Computed values

According to r²SCAN+rVV10, rhombohedral Sr$_2$Eu(PO$_4$)$_2$ [#166] has a lowest optical vibration of 37 cm⁻¹.
According to PBEsol+DMFT at 600 K with no U on the anions, orthorhombic PrFeN$_2$ [#63] (double counting: following, bands: pbesol, kelvin: 600, wavelength: 633) (remark: as a metal, which may be false; 4f levels left out) has a gap of the paramagnet in DMFT's optics of 0.0 eV, a reflectance at 633 nm by DMFT of 49 %, an absorption coefficient at 633 nm by DMFT of 49.2 per μm, a weight of the conductivity under 0.5 eV by DMFT, as a share of the bands' of 82 %, a solar absorptance of a metal's flat surface by DMFT of 48 % and a daylight transmittance of a metal's 10 nm film by DMFT of 51 %.